Computed values

- monoclinic CoInF7 (C2/c): r2SCAN+U+rVV10 (remark: the magnetic order is undecided) largest atomic moment 0.77 μB, magnetisation 0.10 T, lead of parallel spins over the best other order 0.0 meV per magnetic atom
- orthorhombic Li2NbV4Mo7N16 (Amm2): DFT-r2SCAN largest atomic moment 0.94 μB, magnetisation 0.00 T, size of the spin polarisation at Fermi level 0.00 %, lead of parallel spins over the best other order -64 meV per magnetic atom
- BaCuO2 (C2): r2SCAN+U+rVV10 largest atomic moment 0.54 μB, magnetisation 0.00 T, lead of parallel spins over the best other order -68 meV per magnetic atom
- tetragonal La2Th2Pu (I4/mmm): r2SCAN+rVV10 largest atomic moment 5.21 μB, magnetisation 0.00 T, size of the spin polarisation at Fermi level 0.00 %, lead of parallel spins over the best other order -106.9 meV per magnetic atom